First-principles data

Na4Ca2MgSi2N6 in C2/m by DFT-r2SCAN → E_f -0.84 eV per atom
V₂NbC in Cmcm, orthorhombic by DFT-r2SCAN → magnetic moment per atom 0.00 Bohr magnetons per atom